| Formula | Space group | Case | Theory | Remark | Result | expt. |
|---|---|---|---|---|---|---|
| BaSrZn2SiSn | P3m1 | neutral Zn-on-Sn antisite, 24-atom cell, from the pure elements | HSE06 | doubtful: it includes the strain energy of another functional's geometry | formation energy E_f 1.40 eV | - |
| KNbO₃ | No. 38 | Si_O defect (6-fold site), on 1 of 18 sublattice sites | AM05 | - | net spin magnetization integrated over the cell 1.999 Bohr magnetons | - |
| FeIrO₄ | No. 109 | Vac_Fe⁰ defect, 24-atom supercell | PBEsol | - | electronic DOS in a window of about ±0.4 eV centered on the Fermi energy 0.545 states/eV per atom; spin polarization near the Fermi level -1.45 %; net spin magnetization integrated over the cell 1.858 Bohr magnetons; maximum local spin moment 1.556 Bohr magnetons | - |
| Zr2Sn3S3Se7 | Cm | neutral S vacancy (next to 1 Sn and 2 Zr), 30-atom cell, from the pure elements | PET-MAD-S 1.6+D3(BJ) (machine-learned potential) | - | formation energy E_f 2.74 eV | - |
| VHfTaC₃ | No. 107 | (100) facet, 7.8 Å thick | r2SCAN | - | work function Φ 3.73 eV | - |
| In4Al3As7 | Imm2 | S substituting for As (next to 3 Al and 1 In), 1 in 14 | r2SCAN | - | ΔE_sub 0.34 eV | - |
| Ca2LaYAg2Te6 | C2/m | - | r2SCAN | - | transverse wave speed cT in a polycrystalline solid 1.791 km s⁻¹; elastic Debye temperature θD 189.3 K | - |
| Sc₃C₂Sb | No. 194 | Vac_C⁰ defect, 36-atom supercell | HSE06 | - | electronic DOS in a window of about ±0.4 eV centered on the Fermi energy 0.264 states/eV per atom | - |
| YSeO₃F | No. 11 | - | PBEsol | - | computed Eg 3.83 eV | - |
| Pt₂Ni₆Ge₃Si₅ | No. 6 | Vac_Ni⁰ defect (site 5 of 6), 32-site supercell, all Δμ = 0 relative to the elemental phases | HSE06 | doubtful: it includes the strain energy of another functional's geometry | formation energy E_f 1.85 eV | - |
| NiTi | No. 62 | (010) facet, 8.1 Å thick | mBEEF | - | computed Eg 0.00 eV | bulk NiTi (austenite, Pm-3m): band gap 0 eV (metallic, no gap) |
| Li₂CdSiS₄ | No. 82 | - | PET-OMAD-S+D3(BJ) (machine-learned potential) | - | Voigt–Reuss–Hill shear modulus 17.64 GPa; Hill-averaged Young's modulus 47.04 GPa; elastic modulus C11 61.71 GPa; elastic modulus C12 34.98 GPa; elastic modulus C13 41.47 GPa; elastic modulus C33 65.94 GPa | - |
| Ti2InGa | P4/mmm | W substituting for Ti, 1 in 16 | r2SCAN | - | electronic DOS in a window of about ±0.4 eV centered on the Fermi energy 0.630 states/eV per atom | - |
| FeCo₈Ni₃ | No. 162 | (10-10) facet, 7.4 Å thick | HSE06 | doubtful: the run may have ended in a false, metastable or unconverged electronic or spin state | work function Φ 4.32 eV | - |
| Sr₃PbTe₄ | No. 123 | - | r2SCAN+rVV10 | - | formation energy from the elements -1.65 eV/atom | - |
| PdPtNi₄B₂ | No. 38 | - | AM05 | doubtful: it includes the strain energy of another functional's geometry | formation energy from the elements -0.29 eV/atom | - |